Calculated properties

Co2Ni in I4/mcm by DFT (LDA) -> net moment 1.34 μB/atom
FePtPd$_{2}$ in Fm$\bar{3}$m, at 6 GPa by WC -> net moment 0.95 μB/atom
MoCo$_{9}$ in P$\bar{6}$m2, -1.6% biaxial strain in the (0001) plane by DFT-PBEsol -> net moment 1.30 μB/atom
NiAlF$_{5}$ in C2/m by DFT-HSE06 -> net moment 0.00 μB/atom
W$_{2}$MoReSe$_{8}$ in P3m1, at 6 GPa by DFT-PBE -> net moment 0.00 μB/atom
CuNiO$_{4}$, two-dimensional crystal by DFT-r2SCAN -> net moment 0.17 μB/atom
L12 MnZn$_{3}$ by DFT-PBEsol (remark: not the ground state) -> net moment 0.60 μB/atom
Sr$_{3}$Ti$_{4}$Mn$_{2}$O$_{15}$ in C2/m by PBE+U -> net moment 0.25 μB/atom
CoFePBr, two-dimensional crystal, on the lattice of MnFePBr by DFT-PBEsol -> net moment 0.87 μB/atom
MnCl2 in P-3m1, on the lattice of TiCl2 by rVV10 -> net moment 1.67 μB/atom
Cs4V2S5 in Cm by DFT-PBEsol -> net moment 0.36 μB/atom
CaHfFe$_{4}$ in P$\bar{6}$m2, spins ferromagnetic by DFT-PBEsol -> net moment 0.90 μB/atom
MnFe$_{2}$Co in Pmmm, -2.25% uniaxial strain along [100], other dimensions held by DFT-PBEsol -> net moment 1.99 μB/atom
Ti$_{2}$CrCN$_{2}$ in P$\bar{3}$m1 by DFT-PBE -> net moment 0.40 μB/atom
CoFeTiO5 in Cm by DFT-r2SCAN -> net moment 0.00 μB/atom
Mn$_{6}$ZnAlC$_{2}$ in P4/mmm by DFT-PBE -> net moment 0.92 μB/atom
CaNi$_{4}$O$_{8}$ in R$\bar{3}$m by DFT-PBE -> net moment 0.13 μB/atom
WMoCo6 in P-6m2, at 10 GPa by DFT-PBEsol -> net moment 0.16 μB/atom
IrCo$_{2}$ in P$\bar{3}$m1 by DFT-PBEsol -> net moment 1.06 μB/atom
CdMnPI in Cm, +1% biaxial strain in the (001) plane by DFT (LDA) -> net moment 0.00 μB/atom
KCa$_{2}$V$_{3}$O$_{10}$ in P4/mmm by PBE+U -> net moment 0.00 μB/atom
Fe4C2AsCl in P-6m2 by DFT-r2SCAN -> net moment 0.87 μB/atom
Fe$_{3}$NiB$_{2}$ in Cmcm, +1% biaxial strain in the (001) plane by DFT (LDA) -> net moment 1.06 μB/atom
HfZrVTe$_{6}$ in P3m1 by PBE+D3(BJ) -> net moment 0.14 μB/atom
CuAlCr$_{4}$S$_{8}$ in F$\bar{4}$3m, +1.5% biaxial strain in the (001) plane, other dimensions held by PBE0 -> net moment 0.86 μB/atom
L12 PtNi$_{3}$ by DFT (LDA) -> net moment 0.58 μB/atom; vs experimental value: saturation moment per atom = 0.38 μB (Cu3Au type (L1_2), ordered, annealed, ordered; extrapolated to 0 K)
MnCoC$_{2}$O$_{6}$ in R$\bar{3}$, -2.25% biaxial strain in the (0001) plane by DFT-PBE -> net moment 0.20 μB/atom
MnFe$_{2}$Al in I4/mmm, at 12 GPa by DFT (LDA) -> net moment 0.00 μB/atom; vs experimental value: MnFe2Al (L21) at ambient pressure: saturation moment per atom = 0.395 μB (spontaneous magnetisation at 4.2 or 5 K)
Pr$_{2}$V$_{2}$O$_{7}$ in Fd$\bar{3}$m by DFT-PBEsol -> net moment 0.55 μB/atom
PtReTe$_{4}$ in P2/m by rev-vdW-DF2 -> net moment 0.10 μB/atom
MnAlO$_{3}$ in P$\bar{1}$, +2.4% biaxial strain in the (001) plane, other dimensions held by DFT-PBE -> net moment 0.00 μB/atom
ordered TiCl$_{1.5}$Br$_{1.5}$, two-dimensional crystal, +0.5% biaxial strain in its plane by DFT-HSE06 -> net moment 0.25 μB/atom